Computed values

Compound, System, Method, Remark, Piezoelectrically stiffened longitudinal sound velocity along the c axis [km/s]
wurtzite-type GaN with lutetium substituted on 16.7% of the cation sites, "(0001) film, εxx = εyy = -1%, single SQS cell (Ga40Lu8N48)", r²SCAN, not checked against measurements, 6.79